Simulation summary

When a (10-10)-oriented SrZnO2 surface [#152] (11.4-Å-thick slab) is calculated with DFT (LDA), the surface energy γ is 1.38 J/m^2.